Computed values

At the DFT (r2SCAN) level, CaPt4Ge2 (space group P42/mnm) shows a volume per atom of 17 Å³ per atom.
At the r²SCAN+U+rVV10 level, KCuVCl6 (space group C2, No. 5) shows a volume per atom of 25 Å³ per atom.
At the r²SCAN+rVV10 level, IO3 (space group P-1) shows a volume per atom of 13 Å³ per atom.
At the DFT (r2SCAN) level, Sc5Ga2Te2 (space group Cmce, No. 64) shows a volume per atom of 22 Å³ per atom.